According to DFT-PBEsol, In3B3P2Sb3As in P1 has a DOS near E_F (about ±0.4 eV) of 0.238 states/eV per atom.